First-principles data

LAK predicts that CoSn<sub>4</sub> [Ccce, #68] (remark: doubtful) has a density of states within about 0.4 eV of the Fermi level of 0.421 states/eV per atom.
DFT-LDA gives Se replacing P in UPTe [I4/mmm, #139] (1 in every 10 substituted) a density of states within about 0.4 eV of the Fermi level of 2.125 states/eV per atom, a spin polarisation near the Fermi level of 61.67 %, a net spin moment of the cell of 15.28 μB and a largest spin moment on one atom of 1.387 μB.